- Mn2N (dimanganese nitride) (space group P6_3/mmc, hexagonal), at 6 GPa: DFT-LDA (remark: without LO-TO splitting) highest zone-center phonon frequency 651 cm-1
- Ba3P2O2Se6 (space group P-3m1), on the lattice of Ba3P2O2S6: HSE calculated band gap 1.6 eV
- MgCdS2 (space group P3m1): PBEsol on HSE06 bands + spin-orbit coupling electron mobility at 300 K (mean over directions) 261.4 cm²/(V s), electron mobility at 300 K (in the basal plane) 272.1 cm²/(V s), electron mobility at 300 K (along c) 239.8 cm²/(V s), hole mobility at 300 K (mean over directions) 17.05 cm²/(V s), hole mobility at 300 K (in the basal plane) 22.12 cm²/(V s), hole mobility at 300 K (along c) 6.907 cm²/(V s)
- HfP2Si (space group Pm, monoclinic): PET-OMAD-S (machine-learned potential) lowest optical phonon at the zone centre (negative if imaginary) 144.2 cm⁻¹
- Cd4SSe2Te (space group R3m), -2% biaxial strain in the (10-10) plane: Stillinger-Weber (force field) (remark: without LO-TO splitting) highest zone-center phonon frequency 359 cm-1
- NaSr2LaS4 (space group P2/m): HSE calculated smallest direct gap 2.644 eV
- CGaNbTi (space group P-6m2, hexagonal): HSE volume 14 Å³/atom
- GaH5Sr (space group P2_1, monoclinic): evGW0@r2SCAN calculated smallest direct gap 5.484 eV
- K2CrH5 (space group P4/mmm): r²SCAN largest spin moment on one atom 3.081 μB
- Fe3Ga2InNb3Ni3 (space group Imm2, orthorhombic): r²SCAN net magnetic moment 0.5 μB/atom
- BrClO2Sc2 (space group Pmm2, orthorhombic): r2SCAN+D3(BJ) volume 19 Å³/atom
- AlAu3GaSb5 (space group R3m, rhombohedral): MS0 density of states within about 0.2 eV of the Fermi level 0.505 states/eV per atom